Within PBE0, trigonal Zn7CaO8 in #156 is found to have a computed band-gap energy of 3.50 eV.
cubic Al4LuY3 in #229 was studied in DFT-LDA, where its computed band-gap energy equals 0.00 eV.
monoclinic GaAlIn2Te4 in #8 was studied in HSE06 hybrid DFT, where its computed band-gap energy equals 0.88 eV.
MoRu3Ge2 in P4/mmm was studied in HSE12s, where its computed band-gap energy equals 0.00 eV.
Within HSE06 hybrid DFT, orthorhombic Hg2ZnSSe2 in #36 is found to have a computed band-gap energy of 0.82 eV.
Within HSE12s+SOC, CaLuSe2 in R-3m is found to have a computed band-gap energy of 0.00 eV.
Within mBEEF, hexagonal AlAuS2 in #194 is found to have a computed band-gap energy of 2.18 eV.
TiPd5Sb in P4/mmm was studied in LAK, where its computed band-gap energy equals 0.00 eV.
orthorhombic PtRuMoNb in #40 was studied in r2SCAN+SOC, where its computed band-gap energy equals 0.00 eV.
Within HSE06 hybrid DFT, monoclinic GaIn2NaI4 in #10 (+1.5% [001] uniaxial strain, lateral dimensions fixed) is found to have a computed band-gap energy of 1.91 eV.
Within HSE03, orthorhombic HfSi2C3 in #25 is found to have a computed band-gap energy of 0.89 eV.
Within r2SCAN meta-GGA, tetragonal AgK2NaO2 in #139 is found to have a computed band-gap energy of 1.50 eV.
Within r2SCAN meta-GGA, cubic Zn2Ge in #225 (lattice parameters set to Zn2Si values) is found to have a computed band-gap energy of 0.00 eV.
Within HSE06 hybrid DFT, hexagonal CuGdO2 in #194 (P = 3 GPa) is found to have a computed band-gap energy of 3.82 eV.
L12 Pd3Ti in #221 (uniaxial [111] strain of +1.5%) was studied in r2SCAN meta-GGA, where its computed band-gap energy equals 0.00 eV.
Within LDA+SOC, In2Ga2SSe3 in Pm is found to have a computed band-gap energy of 0.48 eV.
Within r2SCAN meta-GGA, monoclinic BiIn2LaTe4 in #10 is found to have a computed band-gap energy of 0.00 eV.
orthorhombic Al4CO4 in #36 ((001)-plane biaxial strain: +0.5%) was studied in DFT (PBEsol), where its computed band-gap energy equals 3.76 eV.
Within DFT-LDA, cubic AuK3CsCl3 in #221 ((111)-plane biaxial strain: -3%) is found to have a computed band-gap energy of 3.70 eV.
Rb2HgSe in Fm-3m was studied in GW (G0W0 from HSE06), where its computed band-gap energy equals 3.05 eV.
tetragonal YMg2Sr in #123 was studied in HSE06 hybrid DFT, where its computed band-gap energy equals 0.00 eV.
Within r2SCAN meta-GGA, tetragonal Zn4PdPt2 in #139 is found to have a computed band-gap energy of 0.00 eV.
Within HISS, trigonal Ti2Nb2TaN5 in #156 is found to have a computed band-gap energy of 0.00 eV.
tetragonal SnInPd in #131 was studied in DFT (PBEsol), where its computed band-gap energy equals 0.00 eV.